[r2SCAN] orthorhombic KSr(BH4)3 [#33]: mean phonon frequency ⟨ω⟩ for K atoms = 85 cm^-1, mean phonon frequency ⟨ω⟩ for Sr atoms = 104 cm^-1, mean phonon frequency ⟨ω⟩ for B atoms = 558 cm^-1, mean phonon frequency ⟨ω⟩ for H atoms = 1294 cm^-1
[r2SCAN] LaRhP [I41md]: mean phonon frequency ⟨ω⟩ for La atoms = 98 cm^-1, mean phonon frequency ⟨ω⟩ for Rh atoms = 120 cm^-1, mean phonon frequency ⟨ω⟩ for P atoms = 254 cm^-1
[r2SCAN] hexagonal Ba3Rh2ZrO9 [#194]: mean phonon frequency ⟨ω⟩ for Ba atoms = 95 cm^-1, mean phonon frequency ⟨ω⟩ for Rh atoms = 265 cm^-1, mean phonon frequency ⟨ω⟩ for Zr atoms = 220 cm^-1, mean phonon frequency ⟨ω⟩ for O atoms = 385 cm^-1
[r2SCAN+rVV10] orthorhombic Ba2MnS3 [#62]: mean phonon frequency ⟨ω⟩ for Ba atoms = 92 cm^-1, mean phonon frequency ⟨ω⟩ for Mn atoms = 170 cm^-1, mean phonon frequency ⟨ω⟩ for S atoms = 206 cm^-1
[r2SCAN+rVV10] tetragonal NaAlTe2 [#140]: mean phonon frequency ⟨ω⟩ for Na atoms = 93 cm^-1, mean phonon frequency ⟨ω⟩ for Al atoms = 275 cm^-1, mean phonon frequency ⟨ω⟩ for Te atoms = 95 cm^-1
[r2SCAN] monoclinic CsKNi(CN)4 [#15]: mean phonon frequency ⟨ω⟩ for Cs atoms = 49 cm^-1, mean phonon frequency ⟨ω⟩ for K atoms = 109 cm^-1, mean phonon frequency ⟨ω⟩ for Ni atoms = 256 cm^-1, mean phonon frequency ⟨ω⟩ for C atoms = 704 cm^-1, mean phonon frequency ⟨ω⟩ for N atoms = 496 cm^-1
[r2SCAN] tetragonal ZrCuSn2 [#129]: mean phonon frequency ⟨ω⟩ for Zr atoms = 145 cm^-1, mean phonon frequency ⟨ω⟩ for Cu atoms = 133 cm^-1, mean phonon frequency ⟨ω⟩ for Sn atoms = 125 cm^-1
[r2SCAN] theta-aluminium trifluoride: mean phonon frequency ⟨ω⟩ for Al atoms = 465 cm^-1, mean phonon frequency ⟨ω⟩ for F atoms = 355 cm^-1
[r2SCAN] Hf3Zn3C [Fd-3m]: mean phonon frequency ⟨ω⟩ for Hf atoms = 123 cm^-1, mean phonon frequency ⟨ω⟩ for Zn atoms = 157 cm^-1, mean phonon frequency ⟨ω⟩ for C atoms = 542 cm^-1
[r2SCAN] orthorhombic MgB12C2: mean phonon frequency ⟨ω⟩ for Mg atoms = 224 cm^-1, mean phonon frequency ⟨ω⟩ for B atoms = 754 cm^-1, mean phonon frequency ⟨ω⟩ for C atoms = 733 cm^-1
[r2SCAN] rhombohedral Ba2TiO3(TeO3) [#146]: mean phonon frequency ⟨ω⟩ for Ba atoms = 93 cm^-1, mean phonon frequency ⟨ω⟩ for Ti atoms = 327 cm^-1, mean phonon frequency ⟨ω⟩ for Te atoms = 187 cm^-1, mean phonon frequency ⟨ω⟩ for O atoms = 338 cm^-1
[r2SCAN] AgCuCr4Se8 [F-43m]: mean phonon frequency ⟨ω⟩ for Ag atoms = 108 cm^-1, mean phonon frequency ⟨ω⟩ for Cu atoms = 131 cm^-1, mean phonon frequency ⟨ω⟩ for Cr atoms = 203 cm^-1, mean phonon frequency ⟨ω⟩ for Se atoms = 154 cm^-1
[r2SCAN] monoclinic Sr2DyNbO6 [#14]: mean phonon frequency ⟨ω⟩ for Sr atoms = 129 cm^-1, mean phonon frequency ⟨ω⟩ for Dy atoms = 147 cm^-1, mean phonon frequency ⟨ω⟩ for Nb atoms = 251 cm^-1, mean phonon frequency ⟨ω⟩ for O atoms = 383 cm^-1
[r2SCAN] orthorhombic NbMnP [#62]: mean phonon frequency ⟨ω⟩ for Nb atoms = 176 cm^-1, mean phonon frequency ⟨ω⟩ for Mn atoms = 232 cm^-1, mean phonon frequency ⟨ω⟩ for P atoms = 339 cm^-1
[r2SCAN] orthorhombic PrPS [#62]: mean phonon frequency ⟨ω⟩ for Pr atoms = 119 cm^-1, mean phonon frequency ⟨ω⟩ for P atoms = 264 cm^-1, mean phonon frequency ⟨ω⟩ for S atoms = 238 cm^-1
[r2SCAN+rVV10] triclinic AuSb2Xe2F12 [#2]: mean phonon frequency ⟨ω⟩ for Au atoms = 90 cm^-1, mean phonon frequency ⟨ω⟩ for Sb atoms = 238 cm^-1, mean phonon frequency ⟨ω⟩ for Xe atoms = 72 cm^-1, mean phonon frequency ⟨ω⟩ for F atoms = 312 cm^-1
[r2SCAN] cubic barium aluminum niobate (Ba2AlNbO6) [#225]: mean phonon frequency ⟨ω⟩ for Ba atoms = 128 cm^-1, mean phonon frequency ⟨ω⟩ for Al atoms = 341 cm^-1, mean phonon frequency ⟨ω⟩ for Nb atoms = 259 cm^-1, mean phonon frequency ⟨ω⟩ for O atoms = 415 cm^-1
[r2SCAN] hexagonal Hf5Ge3 [#193]: mean phonon frequency ⟨ω⟩ for Hf atoms = 123 cm^-1, mean phonon frequency ⟨ω⟩ for Ge atoms = 190 cm^-1
[r2SCAN+rVV10] triclinic InPSe3S [#1]: mean phonon frequency ⟨ω⟩ for In atoms = 119 cm^-1, mean phonon frequency ⟨ω⟩ for P atoms = 382 cm^-1, mean phonon frequency ⟨ω⟩ for Se atoms = 139 cm^-1, mean phonon frequency ⟨ω⟩ for S atoms = 241 cm^-1
[r2SCAN] orthorhombic Sr2ScGaS5 [#36]: mean phonon frequency ⟨ω⟩ for Sr atoms = 112 cm^-1, mean phonon frequency ⟨ω⟩ for Sc atoms = 209 cm^-1, mean phonon frequency ⟨ω⟩ for Ga atoms = 179 cm^-1, mean phonon frequency ⟨ω⟩ for S atoms = 230 cm^-1
[r2SCAN+rVV10] monoclinic C14H10HgN6S2 [#15]: mean phonon frequency ⟨ω⟩ for Hg atoms = 68 cm^-1, mean phonon frequency ⟨ω⟩ for C atoms = 842 cm^-1, mean phonon frequency ⟨ω⟩ for N atoms = 622 cm^-1, mean phonon frequency ⟨ω⟩ for H atoms = 1663 cm^-1, mean phonon frequency ⟨ω⟩ for S atoms = 240 cm^-1
[r2SCAN+rVV10] orthorhombic Zn(NH3)CO3 [#33]: mean phonon frequency ⟨ω⟩ for Zn atoms = 175 cm^-1, mean phonon frequency ⟨ω⟩ for C atoms = 1012 cm^-1, mean phonon frequency ⟨ω⟩ for O atoms = 514 cm^-1, mean phonon frequency ⟨ω⟩ for N atoms = 578 cm^-1, mean phonon frequency ⟨ω⟩ for H atoms = 1732 cm^-1
[r2SCAN+rVV10] Sn2O(C4O4)·H2O [C2/m]: mean phonon frequency ⟨ω⟩ for Sn atoms = 117 cm^-1, mean phonon frequency ⟨ω⟩ for H atoms = 1651 cm^-1, mean phonon frequency ⟨ω⟩ for C atoms = 909 cm^-1, mean phonon frequency ⟨ω⟩ for O atoms = 439 cm^-1
[r2SCAN] hexagonal YAgO2 [#194]: mean phonon frequency ⟨ω⟩ for Ag atoms = 101 cm^-1, mean phonon frequency ⟨ω⟩ for Y atoms = 184 cm^-1, mean phonon frequency ⟨ω⟩ for O atoms = 414 cm^-1